Calculated properties

crystal & symmetry & case & method & remark & result \\
\hline
Ba2FeBiO6 & Fm-3m & - & LAK & not the ground state; doubtful: it includes the strain energy of another functional's geometry & formation energy per atom -2.1 eV per atom \\
Bi$_3$S$_3$O$_2$ & I4/mmm & - & rev-vdW-DF2 & - & formation energy per atom -0.9 eV per atom \\
Pd$_5$PbGe & P4/mmm & - & PBEsol & - & mean atomic volume 16 Å³ per atom \\
Rh$_4$Co$_4$Hg$_4$Al$_3$Ga & P-43m & at p = 1.5 GPa & PBEsol & doubtful: the average over energy may be far from the value at the Fermi level itself, and can even change the other way & average DOS within approximately ±0.4 eV of the Fermi level 0.868 states/eV per atom \\
C$_5$N$_4$ & R3c & - & HSE06+D3 & - & mean atomic volume 15 Å³ per atom \\
NbW$_3$NiSi$_7$ & Pmm2 & - & PBEsol & - & average DOS within approximately ±0.4 eV of the Fermi level 0.532 states/eV per atom \\
Nb$_2$CSe$_2$ & R-3m & +2% equibiaxial strain in (0001) & r²SCAN+D3(BJ) & - & strain energy per atom 12.14 meV atom⁻¹; mean in-plane normal stress in the tension-positive convention 5.600 GPa \\
WCoPt$_2$ & I4/mmm & (001)-layered antiferromagnetic order & SOGGA11 & doubtful: it includes the strain energy of another functional's geometry & ΔE vs. the FM-initialized calculation 6.56 meV per Co atom \\